Simulation summary

Q: What does RPBE//r2SCAN+rVV10 give for the reaction H2(g) + Cl* → H* + HCl(g) (exchange with a surface group; the two bonds swap partners) at a surface Ge atom next to Si on Cl-covered Si(001)-2×1 (2.36 nm² cell) (remark: not checked against measurements; other bonds change too)?
A: The activation energy from the adsorbed state is 2.08 eV, the E_TS relative to separated reactants is 2.09 eV and the backward barrier from the adsorbed products is 1.74 eV.